{"formula": "Sr3ScIn12", "sg": "P4/mmm, No. 123", "xc": "r²SCAN", "CIELAB lightness L*": 91, "a* value": 0.00, "CIE b*": 4, "chroma C*": 4}
{"formula": "Ca3Ni8Zn", "sg": "R3m, No. 160", "xc": "r²SCAN", "volume dependence of the magnetic moment, ∂ln m/∂ln V": 2.28, "bulk modulus (K) [GPa]": 112}
{"formula": "SrMgIn2", "sg": "Pnma", "xc": "r²SCAN", "CIELAB lightness L*": 86, "a* value": -2, "CIE b*": 2, "chroma C*": 2}
{"formula": "Sr2IrAu3Sn4", "sg": "P-4m2", "xc": "r²SCAN", "unscreened Drude plasma energy [eV]": 4.89, "minimum unscreened ħω_p over polarizations [eV]": 2.94, "lowest plasmon excitation energy [eV]": 12.45, "plasmonic figure of merit −ε′/ε″ at 633 nm": 0.59, "solar absorptance at zero transmittance [%]": 37, "daylight transmittance of a 10 nm film [%]": 39}
{"formula": "Ca6As3O2", "sg": "I4/mmm, No. 139", "xc": "r²SCAN", "number of 4s electrons per arsenic atom in filled states": 1.8, "barycentre of the filled part of the As 4s band referenced to the Fermi energy [eV]": -9.11, "number of 4p electrons per arsenic atom in filled states": 4.8, "barycentre of the filled part of the As 4p band referenced to the Fermi energy [eV]": -0.87, "number of 2p electrons per oxygen atom in filled states": 5.4, "barycentre of the filled part of the O 2p band referenced to the Fermi energy [eV]": -2.77}
{"formula": "Sr2NiPdAl4", "sg": "Amm2", "xc": "r²SCAN", "unscreened plasma frequency [eV]": 3.93, "√⟨v_F²⟩ [×10⁵ m/s]": 5.40, "ρλ [×10⁻¹⁶ Ω m²]": 18.6, "minimum unscreened plasma frequency [eV]": 3.30, "maximum Drude plasma frequency [eV]": 4.37, "ρλ product along the best axis [×10⁻¹⁶ Ω m²]": 15.9}
{"formula": "Sc5Co4Pd", "sg": "P4/mmm, No. 123", "xc": "r²SCAN", "formation enthalpy [eV per atom]": -0.43}
{"formula": "Cs3PtO4", "sg": "I4/mmm, No. 139", "xc": "r²SCAN", "electron effective mass [m0]": 5.50}